Calculations on an O vacancy near the interface of orthorhombic Hf0.5Zr0.5O2(100) on amorphous Al2O3 (0.8 Å into the orthorhombic Hf0.5Zr0.5O2 from interface 1, total charge +1, reaction: H in the O vacancy → the vacancy + H on a nearby anion) with HISS (remark: one path at one site in one model; a higher saddle may be missing; not checked against measurements) yield a forward barrier of 3.91 eV. With HISS, we obtain for an O vacancy near the interface of SiO2 on Si0.75Ge0.25(001) at the in-plane lattice constant of Si (2.0 Å into the amorphous SiO2 from interface 1, total charge 0, reaction: Si-Si + NH3 → Si-NH2 + H-Si) (remark: one path at one site in one model; an end point may not be fully relaxed; more than one step, with one saddle converged; not checked against measurements) a forward barrier of 0.86 eV. With r2SCAN+rVV10, we obtain for Ge DB with Ge_2O backbonding near the Al2O3/Ge(001) interface (0.3 Å into the Ge from interface 2, the lower (001) face of Ge against Al2O3, total charge 0, reaction: Ge-H + H′2 → Ge-H′ + HH′) (remark: one path at one site in one model; more than one step, with one saddle converged; not checked against measurements) a forward barrier of 1.67 eV and a reverse barrier of 1.67 eV. With HSE06, we obtain for a regular Si-O bond near the interface of HfO2/nitrided SiO2 on Si(001) (1.4 Å into the amorphous SiO2 from interface 2, the first interface of SiO2 with HfO2, total charge 0, reaction: Si-O + H2O → Si-OH + H-O) (remark: one path at one site in one model; the reactants have a lower arrangement; not checked against measurements) a forward barrier of 1.04 eV and a reaction energy (final less initial state) of 0.62 eV. With HISS, we obtain for V_O near the Al2SiO5/GaN(0001) interface (2.4 Å into the amorphous Al2SiO5 from interface 1, the Ga face, (0001), of GaN against Al2SiO5, total charge +1, reaction: among the atoms of Si-H-Si, a step that breaks O-Al, O-Si, O-Al and Si-H and forms O-H, Al-O and Si-Si) (remark: one path at one site in one model; a more direct path may be much lower; not checked against measurements) a forward barrier of 3.13 eV. With HSE06, we obtain for V_O near the a-Al2O3/a-SiO2 interface (5.2 Å into the amorphous Al2O3 from interface 1, total charge 0, reaction: among the atoms of the O vacancy + H2, a step that breaks Al-O, Al-H, Al-H, Al-O, Al-H and Al-O and forms Al-O, Al-O, Al-O and Al-H) (remark: one path at one site in one model; a more direct path may be much lower; not checked against measurements) a forward barrier of 0.58 eV. With RPBE, we obtain for V_O near the a-La2O3/a-SiO2 interface (5.9 Å into the amorphous SiO2 from interface 1, total charge 0, reaction: Si-Si + HF → Si-F + H-Si) (remark: one path at one site in one model; an end point may not be fully relaxed; not checked against measurements) a forward barrier of 0.96 eV, a reverse barrier of 2.53 eV and a reaction energy (final less initial state) of -1.57 eV. Calculations on a regular Si-O bond near the interface of HfO2 on Si(001) (0.1 Å into the Si from interface 2, the lower (001) face of Si against HfO2, total charge 0, reaction: Si-O + H2 → Si-H + H-O) with HISS (remark: one path at one site in one model; not checked against measurements) yield a forward barrier of 2.50 eV.